compound & case & theory & remark & result \\
\hline
m-hafnia & defect pair of aluminum incorporated on the hafnium sublattice and an oxygen vacancy (AlHf–VO), lowest-energy configuration for each charge state & HSE & not checked against measurements & charge-state transition level (0/+) referenced to the VBM 4.29 eV; pressure coefficient of the (+1/0) charge transition level with respect to the valence band edge 3 meV/GPa; pressure derivative of the (+1/0) level depth below the conduction-band minimum -3 meV/GPa \\
N(CH$_3$)$_2$ transfer from adsorbed Al(N(CH$_3$)$_2$)3 to the Al/Ir-terminated IrAl(110) surface to leave adsorbed Al(N(CH$_3$)$_2$)2 & - & harmonic transition-state theory on rev-vdW-DF2 & this method missed its lab check on barriers & log10 k$_{fwd}$ (s⁻¹) at 200 °C 3.8; log10 k$_{fwd}$ (s⁻¹) at 300 °C 5.2; log10 k$_{fwd}$ (s⁻¹) at 400 °C 6.3; log10 of the backward rate constant in site⁻¹ s⁻¹ at 300 °C and unit coverages 4.5; log10 γ at 300 °C, γ = reaction probability per gas-surface collision 0.0 \\
adsorbed TiBr$_4$ on bare W(110) & 0.88 intact molecules per nm² & r2SCAN+rVV10 & partly dissociated, with a bond stretched by over 18%; at best metastable, as a reacted form is lower in r2SCAN+rVV10 & shortest Ti-W bond length between adsorbate and surface 2.55 Å; shortest Br-W bond length between adsorbate and surface 2.68 Å; largest Δr(Br–Ti) upon adsorption 0.627 Å \\
amorphous SiO$_2$ with a methylated surface, used as a model of SiOCH, having 2.8 Si-CH$_3$ and 1.4 OH per square nanometer & iodoethane adsorbed, simulation cell cross-section 1.45 nm² & r2SCAN+rVV10 & one patch of a glass that a learned potential made; the slab may have a lower form & shortest iodine–hydrogen distance, from the molecule to the surface 2.67 Å; net Bader charge of the adsorbed molecule 0.04 e \\
amorphous SiO$_2$ capped with amorphous Al$_2$O$_3$ & Al atom (bonded to 4 O at 1.70 to 1.85 Å; 2.9 Å from the defect's centre; 3.1 Å into the amorphous Al2O3 from the interface) at an O vacancy with added H (charge +3; 1.9 Å into the amorphous Al2O3 from the interface) in a stack & HSE06 ΔSCF & atoms' shifts narrowly missed their lab check; one small model of the interface; includes a wider rearrangement of the stack; atoms move off their sites; the passivant doesn't stay bonded at the defect; the frozen core made Al's shifts 12% off in test molecules & ΔBE (Al 2p, same atom, with defect minus without) 1.62 eV \\
amorphous indium gallium zinc oxide with an atomic ratio of In:Ga:Zn = 1:1:2 & O atom (bonded to 2 In and 2 Zn at 1.88 to 2.17 Å), quenched, defect-free, sample ID 3 & HSE06 on r2SCAN geometries & such values missed their lab check; a learned potential made the glass & oxygen-17 quadrupolar coupling C_Q -2.23 MHz \\
hydroxylated α-Al2O3(0001), with 15.3 bridging OH per nm² & C atom (in C7H9Ru; bonded to 2 H and 2 C) of the adsorbed product of the step O-H* + Ru(EtCp)2 → O-Ru(EtCp)* + EtCpH, coverage 0.73 per nm² & r2SCAN on r2SCAN+rVV10 geometries & the product may have lower forms & ground-state partial charge on C from Bader analysis 0.08 e; QTAIM charge of C in the presence of the core hole, including the hole's charge -1.08 e; adsorbate Bader electron gain in the core-hole state (overstates charge transfer) 0.13 \\
gas-phase reaction Al(EtCp) → AlH + cyclo[C(CHCH3)CHCHCHCH] & - & rev-vdW-DF2//PBE0-D3(BJ) & the same calculation in ωB97M-V missed its lab check on main-group barriers; the saddle lies below the separated products & ΔH‡(298 K), single step 181.4 kJ/mol \\
CO on a tetragonal MoSi$_2$(110) surface terminated by both Mo and Si atoms & - & r2SCAN+rVV10//rev-vdW-DF2 & the same calculation in rev-vdW-DF2 missed its lab check on binding energies & free energy of adsorption with harmonic vibrational contributions at 200 °C and 10 Pa -0.95 eV; free energy of adsorption with harmonic vibrational contributions at 300 °C and 10 Pa -0.72 eV; free energy of adsorption with harmonic vibrational contributions at 400 °C and 10 Pa -0.49 eV \\
gas-phase dissociative ionization e⁻ + EtCHO → C2H5⁺ + HCO + 2 e⁻ & parent molecule: propanal & B2GP-PLYP-D3(BJ)//ωB97X-D3(BJ) & this method's mean absolute error is over its lab check's limit & reaction threshold energy from thermochemistry at 0 K 11.52 eV \\
CCCCC(a) → CCCC(a) + C(a) on IrSi(011) (Si termination, b < a < c) & - & RPBE//rev-vdW-DF2 & not checked against measurements & surface reaction energy ΔE, each adsorbate in its own cell 0.77 eV \\
a-InGaZnO$_4$ cooled at a rate of 270 × 10¹² K/s & O atom (bonded to 2 In, 1 Ga and 1 Zn at 1.85 to 2.31 Å), quenched, defect-free, sample ID 7 & r²SCAN & such values missed their lab check; a learned potential made the glass & oxygen-17 quadrupolar coupling C_Q 3.72 MHz; quadrupolar asymmetry 0.27 \\
K–Nb pair (neutral atoms, isolated) & different orbitals for different spins, lowest state found & scalar-relativistic ωB97M-V & unlike r2SCAN's & N↑ − N↓ at 0.3 Å separation 4; N↑ − N↓ at 0.35 Å separation 2; N↑ − N↓ at 0.6 Å separation 0.00; N↑ − N↓ at 0.8 Å separation 0.00; N↑ − N↓ at 2 Å separation 4; N↑ − N↓ at 2.2 Å separation 4 \\
carbon-doped oxide (SiCOH) with two CH3 for every three Si (amorphous Si$_{27}$C$_{18}$O$_{45}$H$_{54}$ model) & reaction Si-CH3 + HF → Si-F + CH4 of one molecule with one Si-CH3 bond, saddle-point configuration for a single 1.83 Å bond chosen for a low saddle-point energy, nearest neighbours 3 O and 1 C for the attacked Si, 3 H and 1 Si for the leaving C, angles to the bond at the latter 110°, 111° and 113° & r2SCAN+rVV10 & the glass is a bond-switching model & ν$_{imag}$ (rest of the glass frozen) 737 cm-1; distance of the departing carbon atom from the attacked silicon atom 2.07 Å; distance of the molecule's fluorine atom from the attacked silicon atom 1.92 Å; interatomic distance between the reacting molecule's F and the migrating H 1.22 Å; distance of the transferred hydrogen atom from the leaving carbon atom 1.31 Å \\
substitutional Co on Al sites at the Σ3 (111)[1$\bar{1}$0] STGB in CsCl-structured NiAl & 3.52 solutes per nm² of boundary & DFT-LDA & - & magnetic moment of the Co solute 1.16 Bohr magnetons \\
amorphous indium gallium zinc oxide with an atomic ratio of In:Ga:Zn = 1:4:1 & O atom (bonded to 1 In, 1 Ga and 1 Zn; 3.32 Å from the defect) at interstitial H (charge +1; as a hydroxyl; nearest metals Ga at 2.4 Å, Ga at 2.6 Å, In at 2.6 Å, Ga at 2.8 Å and Ga at 2.9 Å) & LAK on r2SCAN geometries & such values missed their lab check; a learned potential made the glass; includes a lasting rearrangement of the glass & oxygen-17 quadrupolar coupling C_Q 4.94 MHz \\